Calculated properties

Compound, Symmetry, Case, Functional, κ_lat [W/(m·K)], kL (no isotope scattering) [W/(m·K)], Phonon thermal conductivity for a grain size of 100 nm [W/(m·K)], Lattice thermal diffusivity αL [mm²/s], Constant-volume volumetric heat capacity ρc_v [MJ/(m³ K)], Heat-capacity-weighted mean anharmonic linewidth relative to frequency (%)
Sr3AlN3, P63/m, at 600 K, r²SCAN, 2.6, 2.6, 1.9, 1.3, 2.04, 4.6